Simulation summary

compound, space group, case, theory, remark, result
TiSi2, #70, "freestanding (001) thin film (t = 0.64 nm), with a the shortest axis and c the longest, 3 atomic layers, with 5.1 H atoms/nm² adsorbed in an ordered layer on the top face, 300 K, current along [1-10]", DFT-r2SCAN, not checked against measurements, conductance per unit width in the ballistic limit 2.91 G₀/nm; ballistic conductance per unit cross-sectional area 0.353 ×10¹⁵ S/m²; per-area ballistic conductance ratio (G/A)/(G/A)_bulk 0.567; σ/σ_bulk in the constant relaxation time approximation with τ = τ_bulk 0.307; ballistic conductance relative to the clean film along the same crystal direction 0.711
MoP, #187, "freestanding (0001) thin film (t = 1.11 nm), 7 atomic layers, both faces Mo-terminated, with 5.5 N atoms/nm² adsorbed in an ordered layer on the top face, 300 K, current along [1-100]", PBEsol + non-self-consistent spin-orbit coupling on rescaled r2SCAN geometries, not checked against measurements, ballistic Landauer conductance per unit width at μ − EF = -0.2 eV 8.02 G₀/nm; ballistic Landauer conductance per unit width at μ − EF = -0.1 eV 7.95 G₀/nm; ballistic Landauer conductance per unit width at μ − EF = +0.1 eV 7.04 G₀/nm; ballistic Landauer conductance per unit width at μ − EF = +0.2 eV 6.19 G₀/nm
Pd2Si, P-62m, "free-standing 0.9 nm thick (0001) film, 5 atomic layers, both faces Pd/Si-terminated and cut 1.75 Å above the next Pd/Si layer, 300 K, current along [11-20]", RPBE on rescaled r2SCAN geometries, not checked against measurements, ballistic Landauer conductance per unit width at μ − EF = -0.2 eV 4.82 G₀/nm; ballistic Landauer conductance per unit width at μ − EF = -0.1 eV 3.23 G₀/nm; ballistic Landauer conductance per unit width at μ − EF = +0.1 eV 4.49 G₀/nm; ballistic Landauer conductance per unit width at μ − EF = +0.2 eV 5.18 G₀/nm
CuAl2, #140, "freestanding (110) thin film (t = 0.57 nm), 5 atomic layers, both faces Al-terminated and cut 1.35 Å above the next Al layer, with 4.9 F atoms/nm² adsorbed in an ordered layer on the top face, 300 K, current along [001]", RPBE on rescaled r2SCAN geometries, not checked against measurements, conductance per unit width in the ballistic limit 4.55 G₀/nm; ballistic conductance per unit cross-sectional area 0.611 ×10¹⁵ S/m²; per-area ballistic conductance ratio (G/A)/(G/A)_bulk 0.541; σ/σ_bulk in the constant relaxation time approximation with τ = τ_bulk 0.276; ballistic conductance relative to the clean film along the same crystal direction 0.685
Pt, #225, "freestanding (111) thin film (t = 1.13 nm), 5 atomic layers, 300 K, current along [10-1]", DFT-PBEsol, not checked against measurements, ballistic Landauer conductance per unit width at μ − EF = -0.2 eV 27.6 G₀/nm; ballistic Landauer conductance per unit width at μ − EF = -0.1 eV 29.2 G₀/nm; ballistic Landauer conductance per unit width at μ − EF = +0.1 eV 23.2 G₀/nm; ballistic Landauer conductance per unit width at μ − EF = +0.2 eV 19.9 G₀/nm
RhAl, #221, "freestanding (110) thin film (t = 4 nm), 19 atomic layers, 300 K, current along [001]", PBEsol + non-self-consistent spin-orbit coupling on rescaled r2SCAN geometries, not checked against measurements, conductance per unit width in the ballistic limit 24.9 G₀/nm; ballistic conductance per unit cross-sectional area 0.483 ×10¹⁵ S/m²; per-area ballistic conductance ratio (G/A)/(G/A)_bulk 1.01; σ/σ_bulk in the constant relaxation time approximation with τ = τ_bulk 0.866
TiSi, Pnma, "free-standing 1.3 nm thick (100) film, 16 atomic layers, both faces Ti-terminated and cut 0.86 Å above the next Si layer, 300 K, current along [010]", DFT-r2SCAN, not checked against measurements; very sensitive to the Fermi level, ballistic Landauer conductance per unit width at μ − EF = -0.2 eV 5.77 G₀/nm; ballistic Landauer conductance per unit width at μ − EF = -0.1 eV 4.52 G₀/nm; ballistic Landauer conductance per unit width at μ − EF = +0.1 eV 3.57 G₀/nm; ballistic Landauer conductance per unit width at μ − EF = +0.2 eV 5.39 G₀/nm
NiSi2, #225, "freestanding (110) thin film (t = 1.71 nm), 9 atomic layers, 300 K, current along [001]", PBEsol on rescaled r2SCAN geometries, not checked against measurements, ballistic Landauer conductance per unit width at μ − EF = -0.2 eV 9.94 G₀/nm; ballistic Landauer conductance per unit width at μ − EF = -0.1 eV 11.0 G₀/nm; ballistic Landauer conductance per unit width at μ − EF = +0.1 eV 12.6 G₀/nm; ballistic Landauer conductance per unit width at μ − EF = +0.2 eV 13.3 G₀/nm
Ru, #194, "freestanding (0001) thin film (t = 1.71 nm), 8 atomic layers, 300 K, current along [1-100]", PBEsol + non-self-consistent spin-orbit coupling on rescaled r2SCAN geometries, not checked against measurements, conductance per unit width in the ballistic limit 33.1 G₀/nm; ballistic conductance per unit cross-sectional area 1.51 ×10¹⁵ S/m²; per-area ballistic conductance ratio (G/A)/(G/A)_bulk 1.07; σ/σ_bulk in the constant relaxation time approximation with τ = τ_bulk 0.899
CoSi, #198, "freestanding (111) thin film (t = 1.27 nm), 20 atomic layers, unlike faces with the top one Co-terminated and cut 0.71 Å above the next Si layer, 300 K, current along [1-21]", PBEsol on rescaled r2SCAN geometries, not checked against measurements; functionals differ widely on its moments, ballistic Landauer conductance per unit width at μ − EF = -0.2 eV 3.61 G₀/nm; ballistic Landauer conductance per unit width at μ − EF = -0.1 eV 3.04 G₀/nm; ballistic Landauer conductance per unit width at μ − EF = +0.1 eV 2.55 G₀/nm; ballistic Landauer conductance per unit width at μ − EF = +0.2 eV 2.45 G₀/nm
CoAl, Pm-3m, "free-standing 0.8 nm thick (110) film, 4 atomic layers, with 8.9 Cl atoms/nm² adsorbed in an ordered layer on the top face, 300 K, current along [001]", RPBE on rescaled PBEsol geometries, not checked against measurements; the adsorbed atoms are so close that they probably repel and overlap, ballistic Landauer conductance per unit width at μ − EF = -0.2 eV 11.3 G₀/nm; ballistic Landauer conductance per unit width at μ − EF = -0.1 eV 9.74 G₀/nm; ballistic Landauer conductance per unit width at μ − EF = +0.1 eV 7.29 G₀/nm; ballistic Landauer conductance per unit width at μ − EF = +0.2 eV 6.47 G₀/nm
Rh, #225, "freestanding (100) thin film (t = 1.71 nm), 9 atomic layers, 300 K, current along [001]", RPBE on rescaled r2SCAN geometries, not checked against measurements, conductance per unit width in the ballistic limit 40.3 G₀/nm; ballistic conductance per unit cross-sectional area 1.80 ×10¹⁵ S/m²; per-area ballistic conductance ratio (G/A)/(G/A)_bulk 0.774; σ/σ_bulk in the constant relaxation time approximation with τ = τ_bulk 0.591